Simulation summary

According to DFT (LDA), TaTiVSnS8 [P2/m] has a magnetic moment of 0.10 μB per atom.
According to DFT-PBEsol, the (100) surface of Fe7Si [I4/mmm] (7.9 Å film) has a magnetic moment of 1.88 μB per atom.
At the DFT-PBEsol level, a GdRuSi(1 0 0) slab [No. 129] (10.4 Å film) shows a magnetic moment of 2.43 μB per atom.
According to HISS, Sc4Mn4Si3Ge [No. 6] has a magnetic moment of 1.28 μB per atom.